DFT results

Formula & Symmetry & System & Functional & Remark & Formation energy E_f [eV] \\
\hline
SrCaNI & P-6m2 & neutral N vacancy, 32-atom cell, from the pure elements & MACE-MPA-0 (machine-learned potential) & - & 3.2 \\
Nb₇Ir₆ & R3̄m & neutral V(Nb) center (8-fold site), 52-atom supercell, Ir-rich conditions & PET-OMat-S (machine-learned potential) & - & 2.5 \\
SrCaSn & P31m & neutral V(Sn) center (next to 6 Ca and 3 Sr), 27-atom simulation cell, with respect to the elemental phases & SevenNet-0 (machine-learned potential) & - & 2.3 \\
Ti₄Pt₄Ge₃Si & Cm & neutral Pt(Ge) center (site 1 of 3), 36-atom simulation cell, with respect to the elemental phases & r²SCAN+D3(BJ)-ATM & doubtful: it includes the strain energy of another functional's geometry & 2.5 \\
MgZrSi₂O₇ & C2 & neutral V(Si) center, 33-atom simulation cell, with respect to the elemental phases & PBEsol & - & 15.4 \\
Zn₄SSe₃ & I4̄2m & neutral V(Se) center (site 1 of 2), 32-atom simulation cell, with respect to the elemental phases & N12 & doubtful: it includes the strain energy of another functional's geometry & 3.6 \\
Ti₆PdAu & Pm3̄ & neutral V(Pd) center, 32-atom simulation cell, with respect to the elemental phases & PET-MAD-S 1.6 (machine-learned potential) & - & 4.0 \\
NaBiZr₂O₆ & C2/m & neutral V(Zr) center, 30-atom simulation cell, with respect to the elemental phases & SevenNet-l3i5 (machine-learned potential) & - & 10.7 \\
Ti₆AlAs₂ & P31m & neutral V(As) center, 27-atom simulation cell, with respect to the elemental phases & optB88-vdW & doubtful: it includes the strain energy of another functional's geometry & 4.0 \\
YSc4AlN6 & C2/m & neutral Al-on-Sc antisite (site 2 of 2), 36-atom cell, from the pure elements & SevenNet-l3i5+D3(BJ) (machine-learned potential) & - & 1.9 \\
NbMoSi & Pnma & neutral Nb vacancy, 24-atom cell, from the pure elements & r²SCAN+SOC & doubtful: it includes the strain energy of another functional's geometry & 2.9 \\
NaGeBiTe₃ & P3m1 & neutral V(Bi) center, 24-atom simulation cell, with respect to the elemental phases & LDA & doubtful: it includes the strain energy of another functional's geometry & 2.6 \\
Nb₃W₅ & Im3̄m & neutral W(Nb) center, 32-atom supercell, W-rich conditions & r2SCAN & - & -0.2 \\
Hf3Zr2CN4 & R3m & neutral C-on-N antisite (site 2 of 4), 30-atom cell, from the pure elements & SOGGA & doubtful: it includes the strain energy of another functional's geometry & 1.8 \\
V₂ReMoS₈ & Pmm2 & neutral Vac(S) center (next to 2 Mo and 1 V), 24-atom simulation cell, with respect to the elemental phases & PET-OMat-S (machine-learned potential) & doubtful: it includes the strain energy of another functional's geometry & 2.6 \\
Pd₇Au₂ & P3̄1m & neutral V(Au) center, 27-atom supercell, Au-rich conditions & vdW-DF3-opt2 & doubtful: it includes the strain energy of another functional's geometry & 1.4 \\